Simulation summary

[RPBE + transition-state theory with r2SCAN vibrations] tetragonal MoSi2 (I4/mmm, #139), stoichiometric crystal (remark: the same calculation in r2SCAN missed its lab check on diffusion in compounds; may not be converged with the cell's size; a lower path may exist): Arrhenius activation energy at 300 °C of the net-transport (not tracer) diffusivity of whole formula units (in the basal plane) = 6.32 eV, log10 of the net-transport (not tracer) diffusivity of whole formula units in cm²/s at 100 °C (in the basal plane) = -83.7, log10 of the net-transport (not tracer) diffusivity of whole formula units in cm²/s at 300 °C (in the basal plane) = -53.9, log10 of the net-transport (not tracer) diffusivity of whole formula units in cm²/s at 400 °C (in the basal plane) = -45.7